At the ωB97M-V/C-PCM//B3LYP-D4 level, the aqueous cleavage of the Ge-O bond of Ge(OH)2F-OGe(OH)3 (a cluster model of GeO2) by F⁻ (3 further explicit waters, etchant at 1 mol/L, associative path) (remark: this method missed its lab check) shows a Gibbs energy barrier at 25 °C (largest rise from the reactants or any minimum reached first) of 50.4 kJ/mol and a log10 of the Eyring rate per bond in s⁻¹ (25 °C, 1 mol/L of etchant) of 4.0.
According to ωB97M-V without VV10//ωB97X-D3(BJ), gaseous Ta(NtBu)Br3 (name: tribromo(tert-butylimido)tantalum) (remark: not checked against measurements) has a mean static electronic polarizability of 24.4 Å³.
At the GGA-PBEsol level, a single Au adatom on θ-TaN(0001), with a full layer of NH in the places of the next N (no chemical reaction with the support) (remark: the same calculation in r2SCAN+rVV10 missed its lab check; an idealized termination) shows a binding energy against the free atom (positive if bound) of 1.36 eV.
At the r²SCAN ΔSCF on r²SCAN+rVV10 geometries level, a Hf atom (in C6H18HfN3; bonded to 3 N, and to 4 O of the surface) of the adsorbed product of the step O-H* + Hf(NMe2)4 → O-Hf(NMe2)3* + HNMe2 on (010) β-Ga₂O₃ hydroxylated to 5.8 bridging and 5.8 terminal OH/nm² (surface concentration Γ = 0.73 nm⁻²) (remark: its lab check passed, but had no case like this; its calibration, in a metal, may not carry over; the product may have lower forms; less sure for a transition metal in a compound) shows a core-level Hf 4f7/2 binding energy (from the vacuum level of the adsorbate-free surface, calibrated to one measured line) of 20.49 eV.